First-principles data

* wurtzite AlN with Mg on 16.7% of the cation sites and Zr on 16.7% of the cation sites, (0001) film at -2% biaxial strain, one quasi-random Al32Mg8Zr8N48 cell, single domain: r²SCAN (remark: not checked against measurements) C11 324 GPa, C12 152 GPa, C13 121 GPa, C33 284 GPa, C44 85 GPa
* polar o-ZrO2 with 6.25% of the cations replaced by Ge, (001) film at -2% biaxial strain, one quasi-random Zr30Ge2O64 cell, single domain, axis 1 the long one and 3 along the polarization as counted from fluorite: LDA (remark: not checked against measurements) C11 425 GPa, C22 392 GPa, C33 415 GPa, C23 151 GPa, C13 141 GPa, C12 195 GPa
* w-AlN:Nd with Nd at 33.3% of cation sites, stress-free, one quasi-random Al32Nd16N48 cell, single domain: GGA-PBEsol (remark: not checked against measurements) C11 209 GPa, C12 113 GPa, C13 108 GPa, C33 222 GPa, C44 50 GPa
* w-Al0.83Sc0.17N:Lu with Lu at 12.5% of cation sites, stress-free, one quasi-random Al34Sc8Lu6N48 cell, single domain: GGA-PBEsol (remark: not checked against measurements) C11 289 GPa, C12 146 GPa, C13 128 GPa, C33 207 GPa, C44 94 GPa
* polar orthorhombic HfO2 (space group Pca2_1) with 3.12% of the cations replaced by Si and 3.12% by Sn, stress-free, one quasi-random Hf30SiSnO64 cell, single domain, axis 1 the long one and 3 along the polarization as counted from fluorite: r²SCAN+rVV10 (remark: not checked against measurements) C11 324 GPa, C22 383 GPa, C33 394 GPa, C23 125 GPa, C13 88 GPa, C12 114 GPa
* polar orthorhombic (Pca21) Hf0.5Zr0.5O2 with Be on 3.12% of the cation sites and compensating vacancies on 1.56% of the O sites, stress-free, one quasi-random Zr16Hf15BeO63 cell, single domain, axis 1 the long one and 3 along the polarization as counted from fluorite: r²SCAN+rVV10 (remark: not checked against measurements) C11 366 GPa, C22 385 GPa, C33 375 GPa, C23 124 GPa, C13 108 GPa, C12 142 GPa
* polar o-HfO2 with 6.25% of the cations replaced by Si, (111) film at +1% biaxial strain, one quasi-random Hf30Si2O64 cell, single domain, axis 1 the long one and 3 along the polarization as counted from fluorite: GGA-PBEsol (remark: not checked against measurements) C11 246 GPa, C22 355 GPa, C33 355 GPa, C23 122 GPa, C13 60 GPa, C12 99 GPa
* polar o-ZrO2 with 18.8% of the cations replaced by Ti, stress-free, one quasi-random Zr26Ti6O64 cell, single domain, axis 1 the long one and 3 along the polarization as counted from fluorite: HSE06 (remark: not checked against measurements) C11 143 GPa, C22 348 GPa, C33 342 GPa, C23 109 GPa, C13 17 GPa, C12 56 GPa
* wurtzite AlN with In on 8.33% of the cation sites, stress-free, one quasi-random Al44In4N48 cell, single domain: HSE06 (remark: not checked against measurements) C11 386 GPa, C12 138 GPa, C13 108 GPa, C33 370 GPa, C44 114 GPa
* polar orthorhombic (Pca21) HfO2 with Ce on 6.25% of the cation sites, (001) film at +3% biaxial strain, one quasi-random Hf30Ce2O64 cell, single domain, axis 1 the long one and 3 along the polarization as counted from fluorite: GGA-PBEsol (remark: not checked against measurements) C11 139 GPa, C22 334 GPa, C33 322 GPa, C23 97 GPa, C13 40 GPa, C12 27 GPa
* wurtzite AlN with substitutional Zn (8.33% of cations) and substitutional O (8.33% of anions), stress-free, one quasi-random Al44Zn4N44O4 cell, single domain: GGA-PBEsol (remark: not checked against measurements) C11 354 GPa, C12 131 GPa, C13 106 GPa, C33 343 GPa, C44 102 GPa
* w-ZnO:Mg with Mg at 16.7% of cation sites, (0001) film at -2% biaxial strain, one quasi-random Zn40Mg8O48 cell, single domain: r²SCAN (remark: not checked against measurements) C11 214 GPa, C12 133 GPa, C13 117 GPa, C33 253 GPa, C44 35 GPa
* wurtzite GaN with substitutional Be (4.17% of cations) and substitutional O (4.17% of anions), stress-free, one quasi-random Ga46Be2N46O2 cell, single domain: GGA-PBEsol (remark: not checked against measurements) C11 327 GPa, C12 119 GPa, C13 90 GPa, C33 377 GPa, C44 88 GPa
* wurtzite-structure AlN containing 16.7 at.% indium and 16.7 at.% yttrium relative to total cations, stress-free, one quasi-random Al32In8Y8N48 cell, single domain: GGA-PBEsol (remark: not checked against measurements) C11 270 GPa, C12 128 GPa, C13 111 GPa, C33 257 GPa, C44 75 GPa
* Hf0.5Zr0.5O2 in the polar orthorhombic Pca2_1 phase, stress-free, one quasi-random Hf16Zr16O64 cell, single domain, axis 1 the long one and 3 along the polarization as counted from fluorite: r²SCAN+rVV10 (remark: not checked against measurements) C11 396 GPa, C22 404 GPa, C33 391 GPa, C23 131 GPa, C13 116 GPa, C12 154 GPa
* polar orthorhombic (Pca21) ZrO2 with Ba on 6.25% of the cation sites and compensating vacancies on 3.12% of the O sites, (111) film at -2% biaxial strain, one quasi-random Zr30Ba2O62 cell, single domain, axis 1 the long one and 3 along the polarization as counted from fluorite: LDA (remark: not checked against measurements) C11 386 GPa, C22 310 GPa, C33 294 GPa, C23 95 GPa, C13 123 GPa, C12 158 GPa
* w-ZnO:Cd with Cd at 33.3% of cation sites, stress-free, one quasi-random Zn32Cd16O48 cell, single domain: r²SCAN (remark: not checked against measurements) C11 177 GPa, C12 117 GPa, C13 106 GPa, C33 174 GPa, C44 29 GPa
* wurtzite Al0.75Sc0.25N with substitutional Zn (4.17% of cations) and substitutional O (4.17% of anions), stress-free, one quasi-random Al34Sc12Zn2N46O2 cell, single domain: LDA (remark: not checked against measurements) C11 316 GPa, C12 151 GPa, C13 134 GPa, C33 230 GPa, C44 98 GPa
* polar orthorhombic (Pca21) HfO2 with Ca on 6.25% of the cation sites and compensating vacancies on 3.12% of the O sites, stress-free, one quasi-random Hf30Ca2O62 cell, single domain, axis 1 the long one and 3 along the polarization as counted from fluorite: LDA (remark: not checked against measurements) C11 388 GPa, C22 382 GPa, C33 384 GPa, C23 134 GPa, C13 133 GPa, C12 162 GPa
* polar orthorhombic (Pca21) Hf0.5Zr0.5O2 with Y on 6.25% of the cation sites and compensating vacancies on 1.56% of the O sites, stress-free, one quasi-random Hf15Zr15Y2O63 cell, single domain, axis 1 the long one and 3 along the polarization as counted from fluorite: HSE06 (remark: not checked against measurements) C11 350 GPa, C22 396 GPa, C33 394 GPa, C23 129 GPa, C13 105 GPa, C12 137 GPa
* polar orthorhombic (Pca21) ZrO2 with Er on 6.25% of the cation sites and compensating vacancies on 1.56% of the O sites, stress-free, one quasi-random Zr30Er2O63 cell, single domain, axis 1 the long one and 3 along the polarization as counted from fluorite: GGA-PBEsol (remark: not checked against measurements) C11 348 GPa, C22 363 GPa, C33 359 GPa, C23 125 GPa, C13 114 GPa, C12 144 GPa
* polar orthorhombic (Pca21) Hf0.5Zr0.5O2 with Dy on 6.25% of the cation sites and compensating vacancies on 1.56% of the O sites, stress-free, one quasi-random Hf15Zr15Dy2O63 cell, single domain, axis 1 the long one and 3 along the polarization as counted from fluorite: r²SCAN (remark: not checked against measurements) C11 353 GPa, C22 382 GPa, C33 381 GPa, C23 126 GPa, C13 108 GPa, C12 139 GPa
* Ta,N-codoped polar orthorhombic ZrO2 (Pca2₁) with Ta on 12.5% of cation sites and N on 6.25% of anion sites, stress-free, one quasi-random Zr28Ta4O60N4 cell, single domain, axis 1 the long one and 3 along the polarization as counted from fluorite: LDA (remark: not checked against measurements) C11 412 GPa, C22 406 GPa, C33 396 GPa, C23 142 GPa, C13 133 GPa, C12 166 GPa
* w-GaN:B with B at 20.8% of cation sites, stress-free, one quasi-random Ga38B10N48 cell, single domain: r²SCAN (remark: not checked against measurements) C11 416 GPa, C12 141 GPa, C13 98 GPa, C33 414 GPa, C44 110 GPa
* wurtzite AlN with Ca on 4.17% of the cation sites and Hf on 4.17% of the cation sites, stress-free, one quasi-random Al44Ca2Hf2N48 cell, single domain: HSE06 (remark: not checked against measurements) C11 366 GPa, C12 141 GPa, C13 117 GPa, C33 324 GPa, C44 112 GPa
* w-AlN:Gd with Gd at 25% of cation sites, stress-free, one quasi-random Al36Gd12N48 cell, single domain: r²SCAN (remark: not checked against measurements) C11 278 GPa, C12 126 GPa, C13 113 GPa, C33 271 GPa, C44 81 GPa
* wurtzite ZnO with Sc on 4.17% of the cation sites and compensating vacancies on 2.08% of the cation sites, stress-free, one quasi-random Zn45Sc2O48 cell, single domain: LDA (remark: not checked against measurements) C11 203 GPa, C12 127 GPa, C13 100 GPa, C33 134 GPa, C44 37 GPa
* oxygen-deficient ferroelectric o-phase ZrO2 (Pca2_1), uncompensated, O-site vacancy fraction 3.12%, (001) film at +2% biaxial strain, Zr32O62 cell, single domain, axis 1 the long one and 3 along the polarization as counted from fluorite: GGA-PBEsol (remark: not checked against measurements) C11 271 GPa, C22 334 GPa, C33 290 GPa, C23 98 GPa, C13 76 GPa, C12 90 GPa
* polar orthorhombic (Pca21) ZrO2 with Ga on 12.5% of the cation sites and compensating vacancies on 3.12% of the O sites, (111) film at +2% biaxial strain, one quasi-random Zr28Ga4O62 cell, single domain, axis 1 the long one and 3 along the polarization as counted from fluorite: r²SCAN (remark: not checked against measurements; the polar phase is strongly distorted) C11 240 GPa, C22 338 GPa, C33 344 GPa, C23 116 GPa, C13 65 GPa, C12 90 GPa
* wurtzite Al0.83Sc0.17N with Gd on 4.17% of the cation sites, stress-free, one quasi-random Al38Sc8Gd2N48 cell, single domain: LDA (remark: not checked against measurements) C11 324 GPa, C12 149 GPa, C13 131 GPa, C33 261 GPa, C44 96 GPa
* polar orthorhombic Hf0.5Zr0.5O2 (space group Pca2_1) with 6.25% of the cations replaced by La and 6.25% by Ta, (001) film at -2% biaxial strain, one quasi-random Hf14Zr14La2Ta2O64 cell, single domain, axis 1 the long one and 3 along the polarization as counted from fluorite: r²SCAN+rVV10 (remark: not checked against measurements) C11 431 GPa, C22 402 GPa, C33 403 GPa, C23 154 GPa, C13 144 GPa, C12 194 GPa
* polar orthorhombic (Pca21) HfO2 with Be on 3.12% of the cation sites and compensating vacancies on 1.56% of the O sites, (111) film at 0% biaxial strain, one quasi-random Hf31BeO63 cell, single domain, axis 1 the long one and 3 along the polarization as counted from fluorite: r²SCAN (remark: not checked against measurements) C11 354 GPa, C22 388 GPa, C33 377 GPa, C23 122 GPa, C13 103 GPa, C12 137 GPa